According to DFT-HSE06, Cl substituting for Se in NpOSe (space group P4/nmm) (1 in 8) (remark: doubtful) has a DOS within ~0.4 eV of EF of 0.208 states/eV per atom and a spin polarisation of the electronic states near the Fermi level of 98.63 %.
According to DFT (LDA), P on the Te site (P(Te)) (next to 3 Pd) in trigonal HfPdTe4 (space group P-3m1) (substituted fraction x = 1/16) has a DOS within ~0.4 eV of EF of 0.369 states/eV per atom.
At the r2SCAN+D3(BJ) level, a substitutional Hf atom (Hf(Sb)) in gray antimony (Sb) (substituted fraction x = 1/54) (remark: doubtful) shows a DOS within ~0.4 eV of EF of 0.279 states/eV per atom.
At the DFT-HSE06 level, La4PtSeS2 (space group P2/m) shows a DOS within ~0.4 eV of EF of 0.509 states/eV per atom.
According to DFT-PBEsol, a neutral Ga vacancy (V(Ga)) (site 1 of 3) in trigonal Ga3Al3P5Sb (space group P3m1) (36 atoms/cell) has a DOS within ~0.4 eV of EF of 0.214 states/eV per atom.
According to rVV10, monoclinic Ni2CuTe6 (space group C2/m) has a DOS within ~0.4 eV of EF of 0.620 states/eV per atom.
According to HSE12, Ru on the Hf site (Ru(Hf)) in 1T-hafnium(IV) telluride (space group P-3m1) (substituted fraction x = 1/9) has a DOS within ~0.4 eV of EF of 0.225 states/eV per atom.
At the DFT-PBEsol level, Zn2Si (space group Fm-3m) shows a DOS within ~0.4 eV of EF of 0.267 states/eV per atom, a modulus of rigidity (Hill average) of 32.14 GPa, an E_Hill of 85.45 GPa, a second-order elastic constant C11 of 116.5 GPa, a second-order elastic constant C12 of 66.92 GPa and a second-order elastic constant C44 of 38.21 GPa.
According to DFT-PBEsol, tetragonal NbCr2Pd9 (space group P4/mmm) has a DOS within ~0.4 eV of EF of 0.824 states/eV per atom, a spin polarisation of the electronic states near the Fermi level of 57.49 % and a largest on-site spin moment of 2.989 Bohr magnetons.
At the vdW-DF-C09 level, La2Au7Al3 (space group P2/m) shows a DOS within ~0.4 eV of EF of 0.461 states/eV per atom.
At the DFT-HSE06 level, Nb2Pd4InGa (space group Pmmm) shows a DOS within ~0.4 eV of EF of 0.518 states/eV per atom.
At the DFT-HSE06 level, a neutral O vacancy (V(O)) in cubic K2ScRuO6 (space group Fm-3m) (40 atoms/cell) shows a DOS within ~0.4 eV of EF of 0.370 states/eV per atom.
According to DFT-PBEsol, tetragonal Ni5GeAs (space group P4/mmm) has a DOS within ~0.4 eV of EF of 0.543 states/eV per atom.
At the DFT (LDA) level, a neutral Hf-on-Ni antisite (Hf(Ni)) in tetragonal Hf2RhNiCu2Al2 (space group P-4m2) (32 atoms/cell) shows a DOS within ~0.4 eV of EF of 0.619 states/eV per atom.
At the DFT-HSE06 level, hexagonal WRh3 (space group P63/mmc) shows a DOS within ~0.4 eV of EF of 0.539 states/eV per atom.
At the HSE03 level, Sb substituting for Nb (site 3 of 3) in HfNb3CN2 (space group C2) (1 in 15) shows a DOS within ~0.4 eV of EF of 0.324 states/eV per atom.
At the r2SCAN+rVV10 level, Cr on the vanadium site (Cr(V)) in cubic VZn7 (space group Fm-3m) (substituted fraction x = 1/4) (remark: doubtful) shows a DOS within ~0.4 eV of EF of 0.337 states/eV per atom, a spin polarisation of the electronic states near the Fermi level of -12.78 %, a M_tot per cell of 2.34 Bohr magnetons and a largest on-site spin moment of 3.121 Bohr magnetons.
At the DFT-PBEsol level, a neutral Sc vacancy in ScTiNi4Ga2 (space group P-6m2) (32-atom cell) shows a DOS within ~0.4 eV of EF of 0.726 states/eV per atom.
According to AM05, monoclinic Pd3Pt2NiGe3 (space group Pm) has a DOS within ~0.4 eV of EF of 0.273 states/eV per atom.
At the HISS level, Sb substituting for Si (4-fold site) in ScPt2Si2 (space group P4/nmm) (1 in 16) shows a DOS within ~0.4 eV of EF of 0.278 states/eV per atom.
According to DFT-PBEsol, Sb substituting for Zr (6-fold site) in hexagonal ZrO (space group P-62m) (5.56% Sb) has a DOS within ~0.4 eV of EF of 0.120 states/eV per atom.
According to DFT-r2SCAN, tetragonal Hf5Si4 (space group P41212) has a DOS within ~0.4 eV of EF of 0.475 states/eV per atom.
According to MS-PBEl, monoclinic Zr3Nb2TaGe4 (space group P2/m) has a DOS within ~0.4 eV of EF of 0.397 states/eV per atom.
At the r2SCAN+SOC level, Mg substituting for Ca in SrCaNb2O6 (space group I-42m) (1 in 4) shows a DOS within ~0.4 eV of EF of 0.310 states/eV per atom.